DFT results

Task: estimate the linear response in PBEsol, with spin-orbit coupling result for ThPb$_{3}$ in Pm$\bar{3}$m.
Answer: λ with SOC 0.80

Task: estimate the linear response in PBEsol, with spin-orbit coupling result for ThIr$_{2}$Ge$_{2}$ in P4/nmm.
Answer: λ with SOC 0.55